- monoclinic HfO2 [P21/c], Os on Hf's site, charge +2, spin 1, about C1 symmetry, nucleus: O with 1 Os at 1.93 Å and 2 Hf at 2.17 to 2.19 Å, 1.93 Å from the atom with the most spin: HSE06 a_iso(¹⁷O) -6.76 MHz, ¹⁷O anisotropic hfi parameter (A∥ − a)/2 -11.0 MHz, quadrupolar coupling constant χ of oxygen-17 -6.08 MHz, asymmetry parameter of the electric-field-gradient (EFG) tensor 0.23, site spin magnetisation (Voronoi-cell integration) 0.180 electrons, local s-channel spin population (PAW-sphere projection) 0.003 electrons
- C [Fd-3m], Al on C's site next to Al on C's site, charge +1, spin 1/2, about Cs symmetry, nucleus: C with 3 C at 1.50 to 1.53 Å and 1 Al at 1.86 Å, 2.8 Å from the atom with the most spin, mean of 2 alike: PBEsol on HSE06 geometries isotropic ¹³C hyperfine coupling constant 10.8 MHz, b(¹³C) (where A∥ = a + 2b) 7.57 MHz, site spin magnetisation (Voronoi-cell integration) 0.062 electrons
- clean IrO2(110), etch step *OH + *OH → *O + H2O(g) (H2O forming from OH and a neighbouring OH; once the site has reacted with 2 HCl), 1.20 nm² supercell: transition-state theory on rev-vdW-DF2//r2SCAN+rVV10 (remark: not checked against measurements; the initial surface may have a lower form; the products lie above the transition state) log10 k for crossing the barrier at 25 °C (k in s⁻¹) -25.9, log10 k for crossing the barrier at 250 °C (k in s⁻¹) -8.7, log10 k for crossing the barrier at 600 °C (k in s⁻¹) 0.5
- N-on-O substitutional defect near the amorphous Al2O3/amorphous InGaZnO4 heterointerface, 5.2 Å into the amorphous Al2O3 from interface 2, at a site bonded to 3 Al, Fermi level at the VBM of amorphous InGaZnO4, against N2 molecules and O2 molecules: r²SCAN (remark: one site in one model; includes a wider rearrangement of the stack; not converged with the cell's size; not checked against measurements) formation energy (q = +2) 3.31 eV, formation energy (q = +1) 4.53 eV
- a single Ti adatom at a close-packed step of Pt(100): r2SCAN+rVV10 (remark: this method missed its lab check on metal adatoms; the program warned about an electronic state; one such structure, met by chance) E_ads (free-atom reference) after it has entered or rearranged the surface -8.061 eV
- an SnS-type monolayer of PbSnS2 (Sn and S above, Pb and S below), in a form with the polar displacement along the diagonal, on its own relaxed lattice: r²SCAN (remark: not checked against measurements) energy relative to the polar phase 12.64 meV per 4-atom cell
- aqueous conversion of [In(C3H4N2)2(OH)(H2O)3]²⁺ (octahedral, singlet, ligand bound by 2 ring N, protonated at ring N ×2) to [In(C3H4N2)2(OH)(H2O)4]²⁺ (pentagonal bipyramidal, singlet, ligand bound by 2 ring N, protonated at ring N ×2), balanced by liquid water; ligand, in any protonation state: imidazole: ωB97M-V/SMD//B3LYP-D4 with 12 explicit outer waters and a learned potential's vibrations (remark: not checked against measurements; unsure by about 10 kJ/mol; a structure keeps a stray imaginary mode) standard-state Gibbs free energy change (25 °C) 20.0 kJ/mol
- adsorbate-free Si0.5Ge0.5(100) with p(2×2) dimer buckling, one impact of a neutral 50 eV Ar atom, incident along the normal, aimed at a point 0.1 Å from the highest atom, which is Ge, on a line that passes 0.09 Å from Ge at the top and 1.84 Å from Ge 1.7 Å below the top, slab at 0 K, at the moment of the greatest force on the projectile: PBEsol on r2SCAN geometries (remark: not checked against measurements; one trajectory, not a mean) potential energy U, with U = 0 for the slab at rest and the projectile infinitely far away 30.41 eV
- a-Ga-Zn-O (cation ratio Ga:Zn = 1:1), Ga atom (with a share of the trapped electrons; neighbours O at 1.94, 1.95, 2.03 and 2.05 Å; nearest metal Ga at 2.47 Å; 2.64 Å from the defect) at interstitial H (charge -1; as a hydroxyl; nearest metals Zn at 2.4 Å, Zn at 2.5 Å, Ga at 2.6 Å, Zn at 2.7 Å and Ga at 2.9 Å): LAK ΔSCF on r2SCAN geometries (remark: not checked against measurements; a learned potential made the glass; metals trap two of the electrons; without the cell's charged background, about 0.2 eV higher per unit of positive charge) Ga 2p core-level shift (CLS) from the mean Ga binding energy in the pristine film -0.41 eV
- the reaction Rh(C2H4)2(acac)* → Rh(C2H4)(acac)* + C2H4* on Rh(111) precovered with 11.4 Al per nm², 1.57 nm² cell, acac: acetylacetonate: RPBE//rev-vdW-DF2 (remark: the layer has a lower arrangement that the search missed; the barrier may be far too high, as the path may not begin at the reactant's lowest pose; the surface itself rearranges; the search may have missed a lower arrangement of the layer) transition-state energy relative to the gas-phase reactant -1.32 eV
- Ru(0001)-(2×2) with 0.25 ML of O in hcp sites, surface Ru atom (bonded to 9 Ru, and to Br and Ti of the adsorbate; 1.2 Å below the adsorbate-free surface's top heavy atom; one of 2 alike) beside reacted TiBr4 (split into Br3Ti (on O and Ru) and Br (on Ru)), areal coverage of 0.99 per square nanometer: PBEsol ΔSCF on r2SCAN+rVV10 geometries (remark: its lab check passed, but had no case like this; other products may be lower) Ru 3d5/2 core-level binding energy (CLBE, Fermi-level reference, aligned to one measured peak) 279.74 eV, binding energy offset of the ruthenium 3d5/2 photoemission peak from the substrate's own peak -0.25 eV
- an extra Li atom in amorphous Ti38B25N37, relaxed from the largest voids, mean over sites: r²SCAN (remark: a learned potential made the glass) electrons lost by Li at the lowest-barrier hop's transition state (Bader analysis) 0.86 e, Bader atomic volume of Li at the saddle point of the lowest-barrier jump 3.0 Å^3, local moment on the Li atom at the top of the lowest migration barrier 0 μ_B, distance between Li and the closest neighboring atom at the saddle point of the lowest-barrier jump 1.92 Å
- slab of Si(110) whose top-layer atoms are each capped with one H, etch step (*Si)(*SiH)SiF2 + HF(g) + HF(g) → (*Si)SiF3 + *SiH2 + HF(g) (HF breaking the Si-Si chain bond, with a second HF as the proton's relay; once the site has reacted with 1 HF), cell area 1.25 nm²: r2SCAN+rVV10 zero-point energy correction to the co-adsorption energy of the two reactant molecules 0.15 eV
- monolayer GaSe-type AlTe on a polar monolayer of α-In2Se3-type In2S3, 1×1 on 1×1 cells, the polar layer strained to fit, the polar layer's dipole towards GaSe-type AlTe, which lies on its fourfold side: HSE06 on r2SCAN+rVV10 geometries (remark: not checked against measurements) valence band offset (GaSe-type AlTe's edge minus the polar layer's) 0.357 eV, valence band edge of GaSe-type AlTe relative to the vacuum below the polar layer -7.389 eV, conduction band offset (GaSe-type AlTe's edge minus the polar layer's) 0.921 eV, conduction band edge of GaSe-type AlTe relative to the vacuum below the polar layer -5.104 eV
- amorphous In-Ga-Zn oxide (In:Ga:Zn = 3:1:1), O atom (neighbours Ga at 1.81 Å (which has 4 O), Zn at 1.99 Å (4 O), In at 2.17 Å (5 O); 2.47 Å from the defect) at an O vacancy (charge +2; the missing O was bonded to 2 In, 1 Ga and 1 Zn; nearest metals Zn at 2.3 Å, In at 2.5 Å, In at 2.7 Å, Ga at 2.9 Å and In at 3.1 Å): r²SCAN (remark: such values missed their lab check; a learned potential made the glass) nuclear quadrupole coupling constant C_Q of ¹⁷O -4.02 MHz, EFG tensor asymmetry 0.73
- low-density amorphous structure of InGaZnO4 at 4.75 grams per cubic centimetre, O atom (neighbours In at 2.08 Å (which has 5 O), In at 2.09 Å (6 O), In at 2.12 Å (5 O)), defect-free, melt-quenched sample 6, broadened by 1 eV, energy scale aligned to the experimental peak of ZnO: r2SCAN with half a core hole (remark: not checked against measurements; a learned potential made the glass) O K-edge XANES peak height (absolute cross section, peak 1 of 2) 0.89 Mb, maximum cross-section σ_max of O K-edge absorption peak 2 of 2 1.12 Mb
- GaN(0001) with H2O on one quarter of the topmost Ga atoms and OH on all the others, band of the O-H stretch of weakly hydrogen-bonded OH bonded to Ga (the higher in wavenumber of 2 such; one mode per cell), 1.0 nm² surface cell: rev-vdW-DF2 (remark: the slab has an unscreened polarization field) band position (harmonic approximation) 3653 cm^-1
- splitting of Si(OSiH3)2(OH)-OH (model cluster for SiO2) at its Si–O bond by the HF2⁻ anion together with the NH4⁺ cation in aqueous medium, 3 more waters included explicitly, 1 mol dm⁻³ etchant with its components already associated, proceeds associatively: ωB97M-V/C-PCM//B3LYP-D4 (remark: this method missed its lab check; the change with temperature is unreliable) log10 of the reaction rate per bond in 1/s from the Eyring equation at 80 °C with the preassociated etchant complex at 1 M 1.7
- interstitial H in amorphous In-Zn oxide (In:Zn = 2:1), 168-atom sample no. 6: HISS + transition-state theory with r2SCAN prefactors (remark: a learned potential made the glass; the activation energy is too high, to judge by measurements; corrected for the glass's own relaxation) lg(D / cm² s⁻¹) at 300 °C for q = +1 -10.6, lg(D / cm² s⁻¹) at 400 °C for q = +1 -9.3
- interstitial O atom close to the interface of amorphous Al2O3 with single-layer MoS2, in a-Al2O3 2.1 Å from interface 1, nearest neighbours 1 Al + 1 O when q = +2, 2 Al + 1 H when q = -2: HISS (remark: one site in one model; the defect moves or rebonds away from this site; the same calculation in HSE06 missed its lab check) effective correlation energy U for defect charge q = -1 -1.35 eV
- Hf2Si2O5N2 with an amorphous structure, reaction Hf-O + H2 → Hf-H + H-O of one molecule with one Hf-O bond, for a single Hf–O bond of 2.17 Å chosen as representative, the attacked Hf having 6 O and 1 N nearest neighbours and the leaving O having 1 Si and 2 Hf, at 98° and 121° to the bond: PBE0-D3(BJ) on r2SCAN+rVV10 geometries (remark: a learned potential made the glass; the attacked bond doesn't fully break) calculated E_LUMO − E_HOMO at Γ for the TS cell 5.27 eV, calculated zone-center band gap of the reacted supercell 5.31 eV
- CaSi [Cmcm], randomly placed Si atoms on Ca sites, 6.2 per 100 lattice sites, or 12% of the Ca sites, atoms at rest, averaged over directions: r2SCAN + Kubo-Greenwood on PBEsol geometries (remark: the true value may be far higher, owing to localization; the host has few or slow carriers, so it may be off severalfold; many defects may have changed form on relaxing) residual electrical resistivity 330 uOhm cm, residual resistivity per unit defect concentration 53 μΩ cm per % of sites
- cubic ordered In0.25Al0.75As [#215], P_Al center, ordered alloy, at the chemical-potential limit that minimizes the defect formation energy, μ_P = -0.24 eV and μ_Al = -1.25 eV referenced to the elements: r2SCAN with HSE06 band edges (remark: not checked against measurements) ΔE_f(q = +2) with the Fermi energy at the VBM 0.36 eV, ΔE_f(q = +1) with the Fermi energy at the VBM 1.09 eV, ΔE_f(q = 0) with the Fermi energy at the VBM 2.21 eV, ΔE_f(q = -1) with the Fermi energy at the VBM 3.94 eV, ΔE_f(q = -2) with the Fermi energy at the VBM 6.08 eV, E_form (E_F at midgap) 2.17 eV
- cubic tungsten [#229], lanthanum diffusion via vacancies, substitutional on the W site, paired with V_W: optB86b-vdW on r2SCAN geometries (remark: the same calculation in r2SCAN missed its lab check on differences between solutes; may not be converged with the cell's size) activation energy of diffusion with equilibrium vacancies 4.53 eV, activation energy of diffusion at a fixed vacancy concentration 1.26 eV
- W36Si54C10 as a non-crystalline solid, melt-quench model: r2SCAN on PBEsol geometries (remark: a learned potential made the glass) DOS at E_F 0.36 states/(eV atom)
- the aqueous oxidation of the Si-Si bond of SiH(OH)-Si on an edge of a ten-atom cage cut from silicon and capped with H, as on a (100) face (a cluster model of silicon) by peracetic acid with HF, 3 further explicit waters, etchant at 1 mol/L, its parts already together, multistep oxidation: PBE0-D3(BJ)/SMD//B3LYP-D4 (remark: this method missed its lab check) Gibbs free energy barrier at 25 °C (largest rise from the reactants or any preceding minimum) 70.9 kJ/mol, log10 of the reaction rate per bond in 1/s from the Eyring equation at 25 °C with the preassociated etchant complex at 1 M 0.4
- CaF2 [Fm-3m], interstitial H, net spin 1 μB at charge 0 and 0 μB at charge -1: HISS + one-dimensional multiphonon theory with HSE06 coupling (remark: one charge is never the lowest (negative U); such values missed their lab check badly, and real capture can be far faster) direct MPE electron capture cross section at 300 K (initial charge 0) 1.7e-18 cm²
- SiH3N(CH3)2 on MnP-type RhSi(011) (axes b < a < c), Si termination, precovered with 7.6 Cl per nm², supercell area of 1.58 nm²: optB88-vdW//rev-vdW-DF2 (remark: the same calculation in rev-vdW-DF2 missed its lab check on clean surfaces; the layer rearranges into a higher form than its reference, and a lower one may exist) E_ad (negative = bound) -0.85 eV
- a-InGaZnO (In:Ga:Zn = 2:3:1), O atom (neighbours Zn at 1.89 Å (which has 4 O), Ga at 2.06 Å (5 O), In at 2.12 Å (6 O), In at 2.14 Å (6 O)), no defects, quench no. 1, restructured to lower energy, spectral broadening 1 eV, energy calibration based on the experimental peak position of ZnO: r2SCAN with half a core hole (remark: not checked against measurements; a learned potential made the glass) O K-edge XANES peak height (absolute cross section, peak 1 of 2) 1.08 Mb, maximum cross-section σ_max of O K-edge absorption peak 2 of 2 0.95 Mb
- gas-phase reaction of Ru(cod)(CO)2 with Si2H6 to give Ru(SiH3)2(cod)(CO)2, cod: 1,5-cyclooctadiene: ωB97X-D3(BJ) entropy change of the reaction at 298 K and 1 bar -193.5 J/(mol K), ZPE correction to ΔH_rxn 15.5 kJ/mol
- ligand redistribution Hf(C2H5)F3(g) + Zn(C2H5)2(g) → Hf(C2H5)2F2(g) + Zn(C2H5)F(g): collision-limit rate theory on r2SCAN-D4//ωB97X-D3(BJ) (remark: not checked against measurements; no saddle was found, and the real rate may be far lower) log10 rate constant (upper bound, cm3 molecule-1 s-1, 100 °C, high-P limit) -25.5, log10 rate constant (upper bound, cm3 molecule-1 s-1, 200 °C, high-P limit) -22.1, log10 rate constant (upper bound, cm3 molecule-1 s-1, 300 °C, high-P limit) -19.9, log10 rate constant (upper bound, cm3 molecule-1 s-1, 400 °C, high-P limit) -18.3
- α-cristobalite SiO2(101) with a single-silanol surface concentration of 4.9 × 10¹⁴ cm⁻², reaction Ge-O-H* + GaMe3 → Ge-O-GaMe2* + CH4 (next cycle's ligand exchange; following O-H* + GeCl4 → O-GeCl3* + HCl and then O-GeCl3* + H2O → O-GeCl2(OH)* + HCl and then O-GeCl2(OH)* + H2O → O-GeCl(OH)2* + HCl and then O-GeCl(OH)2* + H2O → O-Ge(OH)3* + HCl; the grafted Ge is bonded to one O of the surface), cell area 1.63 nm²: r2SCAN+rVV10 TS bond length of the new H-C bond 1.44 Å, TS bond length of the new Ga-O bond 2.09 Å, TS bond length of the scissile O-H bond 1.22 Å, TS bond length of the scissile Ga-C bond 2.15 Å, imaginary wavenumber of the transition state (lower limit) 1166 cm^-1